First-principles data

formula	space group	case	theory	remark	net spin moment [Bohr magnetons per atom]
CoPd4Zn	P4/mmm	at 6 GPa	DFT-r2SCAN	doubtful: the cell isn't fully relaxed	0.48
Ba$_2$FePtN	P4/mmm, #123	external pressure of 4 GPa	r2SCAN+rVV10	-	0.00